First-principles data

crystal, case, theory, remark, "core-level Al 2p3/2 binding energy (from the vacuum level of the adsorbate-free surface, calibrated to one measured line) [eV]"
bare α-Al2O3(0001), "surface Al atom (bonded to 3 O, and to F of the adsorbate; 0.5 Å above the adsorbate-free surface's top heavy atom; one of 2 alike) beside reacted WF6 (split into F4W (on Al and O) and 2 × F (on Al)), coverage 0.73 per nm²", r2SCAN ΔSCF on r2SCAN+rVV10 geometries, "its lab check passed, but had no case like this; its calibration, in a metal, may not carry over; other products may be lower", 78.49